Calculated properties

MoSn2 [I4/mmm] | G₀W₀@r2SCAN | G0W0 quasiparticle lifetime of electrons 2 eV above the Fermi level: 14.1 fs | inelastic mean free path (IMFP) of 2 eV electrons from G₀W₀: 8.3 nm | inelastic mean free path (IMFP) of 5 eV electrons from G₀W₀: 2.5 nm | inelastic lifetime τ of 2 eV holes in the G0W0 approximation: 12.8 fs | hole λ_inel (2 eV, G₀W₀): 4.5 nm
NTi2Zr [Cmmm] | G₀W₀@r2SCAN | G0W0 quasiparticle lifetime of electrons 2 eV above the Fermi level: 5.6 fs | inelastic mean free path (IMFP) of 2 eV electrons from G₀W₀: 2.1 nm | inelastic mean free path (IMFP) of 5 eV electrons from G₀W₀: 0.3 nm | inelastic lifetime τ of 2 eV holes in the G0W0 approximation: 2.5 fs | hole λ_inel (2 eV, G₀W₀): 0.75 nm
Ga2InNi3 [P6/mmm] | G₀W₀@r2SCAN | G0W0 quasiparticle lifetime of electrons 2 eV above the Fermi level: 9.1 fs | inelastic mean free path (IMFP) of 2 eV electrons from G₀W₀: 7.6 nm | inelastic mean free path (IMFP) of 5 eV electrons from G₀W₀: 2.2 nm | inelastic lifetime τ of 2 eV holes in the G0W0 approximation: 4.3 fs | hole λ_inel (2 eV, G₀W₀): 0.7 nm
GaGe2Mg6 [P-62m] | G₀W₀@r2SCAN | G0W0 quasiparticle lifetime of electrons 2 eV above the Fermi level: 13.5 fs | inelastic mean free path (IMFP) of 2 eV electrons from G₀W₀: 10.1 nm | inelastic mean free path (IMFP) of 5 eV electrons from G₀W₀: 2.0 nm | inelastic lifetime τ of 2 eV holes in the G0W0 approximation: 4.6 fs | hole λ_inel (2 eV, G₀W₀): 4.0 nm